{"compound": "orthorhombic Ge1 Si1 Ti1", "space_group": "No. 22", "system": "Sn incorporated on the Si sublattice, on 1 of 12 sublattice sites", "method": "GGA-PBEsol", "density of states within about 0.4 eV of the Fermi level [states/eV per atom]": 0.381}